Simulation summary

Q: What does r2SCAN give for cubic Pd3Cr (space group Pm-3m, #221)?
A: The electronic DOS in a window of about ±0.4 eV centered on the Fermi energy is 1.231 states/eV per atom, the spin polarization around the Fermi energy is 45.25 %, the largest single-site spin moment (m_max) is 3.441 μB and the orbital moment m_orb of the most strongly magnetic element is 0.035 μB.

Q: What does EAM (force field) give for TiCoAl2 (space group R-3m) (remark: doubtful: the cell is unstable against strain in DFT)?
A: The stiffness matrix element C44 is 28.09 GPa, the Poisson's ratio from the Hill-averaged bulk and shear moduli is 0.311, the aggregate compressional wave velocity V_P is 5.595 km/s, the S-wave velocity of the polycrystalline material is 2.931 km/s and the θ_D from elastic constants is 390.7 K.

Task: estimate the PET-MAD-S 1.6 (machine-learned potential) result for Mo2GaB (space group P63/mmc).
Answer: stiffness matrix element C44 157.2 GPa, Poisson's ratio from the Hill-averaged bulk and shear moduli 0.300, aggregate compressional wave velocity V_P 5.860 km/s, S-wave velocity of the polycrystalline material 3.130 km/s and θ_D from elastic constants 436.6 K

Q: What does r2SCAN give for tetragonal NiY2N2 (space group I4/mmm, #139)?
A: The electronic DOS in a window of about ±0.2 eV centered on the Fermi energy is 0.175 states/eV per atom.

Q: What does r2SCAN give for Y-site Zr in monoclinic PtRh2YB (space group P2/m, #10) (on 1 of 6 sublattice sites)?
A: The ΔE_sub is 0.86 eV.

Task: estimate the PET-OMat-S (machine-learned potential) result for monoclinic Al5Ni2 (space group C2/c, #15).
Answer: incompressibility 108 GPa

Task: estimate the HISS result for the tetragonal TaHfSi(100) surface (space group P4/nmm, #129) (5.7 Å thick film).
Answer: theoretical band-gap energy 0.00 eV

Q: What does SOGGA11 give for monoclinic Ni5Pd2PtSi4 (space group Pm, #6)?
A: The electronic DOS in a window of about ±0.4 eV centered on the Fermi energy is 0.287 states/eV per atom.

Task: estimate the PBEsol result for the tetragonal Al3Co(100) surface (space group P42/mnm, #136) (9.3 Å thick film).
Answer: E_surf 2.11 J m⁻²

Task: estimate the SG4 result for Bi-site Mg in cubic BiZnTi6 (space group Pm-3, #200) (on 1 of 4 sublattice sites) (remark: doubtful: it includes the strain energy of another functional's geometry).
Answer: ΔE_sub 1.58 eV

Q: What does PBEsol give for the (110) surface of RhCoZnAl (space group F-43m) (8.2 Å film) (remark: doubtful)?
A: The spin polarization around the Fermi energy is -43.15 %.

Q: What does r2SCAN give for tetragonal Pd3MnCa2As4 (space group P-4m2, #115)?
A: The electronic DOS in a window of about ±0.4 eV centered on the Fermi energy is 0.350 states/eV per atom, the spin polarization around the Fermi energy is 2.05 % and the largest single-site spin moment (m_max) is 4.052 μB.

Q: What does SevenNet-l3i5 (machine-learned potential) give for S-site P (site 1 of 4) in monoclinic CoLi2GeS4 (space group Pc, #7) (on 1 of 16 sublattice sites)?
A: The ΔE_sub is 1.30 eV.

Q: What does r2SCAN give for As substituting for Si in Rh4NiSi2 (space group R-3m) (1 in 8) (remark: doubtful: it includes the strain energy of another functional's geometry)?
A: The ΔE_sub is 0.85 eV.

Q: What does r²SCAN+D3(BJ) give for monoclinic Ga3InAlP5 (space group Cm, #8) (remark: doubtful: it includes the strain energy of another functional's geometry)?
A: The excess enthalpy over a mechanical mixture of Imm2 In2Ga3P5 and Imm2 Al2Ga3P5 is 2.101 meV atom⁻¹.

Q: What does r2SCAN give for Zn substituting for Na (site 1 of 2) in Na2NiGaF7 (space group Imma) (1 in 8) (remark: not the ground state; doubtful: the moment doesn't fit the electron count, so bands are partly filled on this k-mesh)?
A: The total magnetization of the cell is 7.222 μB and the largest single-site spin moment (m_max) is 1.690 μB.